With DFT-r2SCAN, we obtain for ScZrCo2 [No. 65] (remark: doubtful: two programs disagree under PBEsol) a cell parameter along the c axis of 6.373 angstrom.

With mBEEF, we obtain for Y2PtAu [No. 225] an average volume per atom of 22 A^3/atom.

With optPBE-vdW, we obtain for Li2AuCu3 [P4/mmm] (on the lattice of Pd2AuCu3) a lowest zone-center optical phonon frequency (negative if imaginary) of 75.68 cm-1.

With MACE-MPA-0 (machine-learned potential), we obtain for Zr3V3C2N4 [No. 156] (remark: without LO-TO splitting) a maximum zone-center phonon frequency (no LO-TO splitting) of 528 cm-1.

Calculations on CaMn2As2 [No. 164] (+1% biaxial strain in the (0001) plane) with DFT-PBEsol (remark: not the ground state) yield a net magnetic moment μ of 0.9 μB/atom.

With optPBE-vdW, we obtain for PbSe2 [No. 140] (+1.5% uniaxial strain along [100]) a lowest zone-center optical phonon frequency (negative if imaginary) of -26.89 cm-1.

Calculations on CoPtSi2 [No. 31] with DFT-HSE06 yield a near-Fermi-level density of states (DOS, window half-width ≈ 0.2 eV) of 0.111 states/eV per atom.

Calculations on TiNb2Ta2N5 [P3m1] with DFT-r2SCAN yield a near-Fermi-level density of states (DOS, window half-width ≈ 0.2 eV) of 0.273 states/eV per atom.

Calculations on TaTiB4 [No. 51] (2 + 2 superlattice) with DFT-PBEsol yield a near-Fermi-level density of states (DOS, window half-width ≈ 0.4 eV) of 0.235 states/eV per atom, a Hill shear modulus of 256.7 GPa, an aggregate Young's modulus Y (VRH) of 596.5 GPa, a ν_VRH of 0.162, an isotropic aggregate VP of 8.575 km s⁻¹ and a polycrystalline transverse sound velocity of 5.448 km s⁻¹.

With DFT (LDA), we obtain for B2 TiRu [Pm-3m] a near-Fermi-level density of states (DOS, window half-width ≈ 0.2 eV) of 0.257 states/eV per atom and an average band velocity magnitude at EF of 7.496 10⁵ m/s.

With WC, we obtain for Cu2GaGe3 [No. 115] a formation energy of 0.0 eV atom⁻¹.

With DFT-r2SCAN, we obtain for Sc4Al2CN [No. 164] a near-Fermi-level density of states (DOS, window half-width ≈ 0.2 eV) of 0.448 states/eV per atom.

With DFT-HSE06, we obtain for LaPdZnGe2 [No. 119] (+1% biaxial strain in the (110) plane) a calculated band gap Eg of 0.0 eV.

With DFT-r2SCAN, we obtain for IrPdO4 [No. 65] a distance from Pd to its farthest first-shell neighbor of 2.036 angstrom.

Calculations on B2CSe [No. 122] with SevenNet-l3i5 (machine-learned potential) yield a lowest zone-center optical phonon frequency (negative if imaginary) of 246.5 cm-1.

With DFT (LDA), we obtain for YNi4Ga [No. 65] a near-Fermi-level density of states (DOS, window half-width ≈ 0.2 eV) of 0.510 states/eV per atom.

With DFT-HSE06, we obtain for Rh3PtGa2 [No. 10] an average volume per atom of 14 A^3/atom.

With MACE-MPA-0 (machine-learned potential), we obtain for CoPdB2 [No. 38] a K0 of 226 GPa.

With r2SCAN+D3(BJ)-ATM, we obtain for Mg2Y3In [P-3m1] a near-Fermi-level density of states (DOS, window half-width ≈ 0.4 eV) of 0.768 states/eV per atom.

With MACE-MPA-0 (machine-learned potential), we obtain for HgZn3O4 [No. 115] a Hill shear modulus of 30.43 GPa, an aggregate Young's modulus Y (VRH) of 83.87 GPa, a second-order elastic constant C11 of 170.3 GPa, a second-order elastic constant C12 of 61.01 GPa, a second-order elastic constant C13 of 105.5 GPa and a second-order elastic constant C33 of 152.9 GPa.

Calculations on Li5CuO4 [No. 12] (-1% biaxial strain in the (100) plane) with sX-LDA yield a calculated Eg^dir of 3.366 eV.

Calculations on TaRu3Ga2 [P4/mmm] with HISS yield a K0 of 258 GPa.

Calculations on CdTiSO6 [P312] with DFT-r2SCAN yield an average volume per atom of 11 A^3/atom.

Calculations on Al5P3As2 [No. 44] (at 4 GPa) with DFT-PBEsol yield a calculated Eg^dir of 1.246 eV.